According to WC, the (100) surface of BaPdP (I41md) (8.7 Å film) (remark: doubtful: it includes the strain energy of another functional's geometry) has a surface formation energy of 0.94 J m-2.
At the r2SCAN meta-GGA level, Pb substituting for Mo in Zn2Mo3O8 (P63mc) (1 in 6) (remark: doubtful: this method may have relaxed the cell to another structure than the given one) shows a lattice parameter a of 6.101 Å, a lattice constant c of 9.814 Å and an average nearest-neighbor distance at the 6-coordinate dopant site of 2.252 Å.
At the HSEsol+SOC level, orthorhombic intermetallic CaRhZn<sub>2</sub> (Cmcm) shows a DOS within ~0.4 eV of E<sub>F</sub> of 0.349 states/eV per atom.
According to vdW-DF2, rhombohedral strontium chromium fluoride (SrCrF<sub>6</sub>) (R-3m) has a magnetization M of 0.25 μB per atom.
At the r2SCAN meta-GGA level, the (10-11) surface of Hf2CN4 (P-3m1) (14.2 Å film) shows an E<sub>vac</sub> − E<sub>VBM</sub> of 5.75 eV.
At the PBEsol+DMFT level, the (0001) surface of CoCu4 (R-3m) (10.3 Å film) shows a largest persistent d-electron local moment in the paramagnet of 1.012 μ_B, a maximum short-time (τ = 0) d-shell moment of 1.649 μ_B and a mass enhancement m*/m of 2.722.
According to GW (G0W0@r2SCAN), cadmium incorporated on the sodium sublattice in trigonal sodium barium gallium fluoride (NaBaGaF<sub>6</sub>) (P312) (1 in 6) has a theoretical largest energy gap near the Fermi level of 5.516 eV and a theoretical energy separation between the highest filled and lowest empty states of 3.015 eV.
According to r2SCAN meta-GGA, the (100) surface of Ti2Pd2Ag (P4/mbm) (3.7 Å film) has a vacuum work function of 4.06 eV.
At the LDA (VWN) level, tetragonal intermetallic Fe<sub>6</sub>Co<sub>3</sub>PtNi<sub>2</sub> (P4/mmm) shows a DOS within ~0.4 eV of E<sub>F</sub> of 1.106 states/eV per atom, a spin polarization near the Fermi level of -44.30 % and a maximum atom-resolved spin moment of 2.636 μ_B.
At the DFT (PBEsol) level, the (110) surface of LaCoPdSb2 (P4/nmm) (6.8 Å film) shows a surface formation energy of 1.14 J m-2.
According to DFT (PBEsol), a (001)-oriented surface of tetragonal zirconium titanium silicide (ZrTiSi) (I4/mmm) (14.7 Å film) has a surface formation energy of 2.00 J m-2.
At the r2SCAN meta-GGA level, chromium incorporated on the nickel sublattice in a sheet of tin nickel fluoride (Sn<sub>2</sub>NiF<sub>6</sub>) (1 in 4) shows a lattice parameter a of 5.929 Å, a geometric thickness (center to center of the outermost atoms) of 1.903 Å, an average nearest-neighbor distance at the 6-coordinate dopant site of 1.927 Å and a per-atom area change ΔA/A<sub>0</sub> of 2.366 %.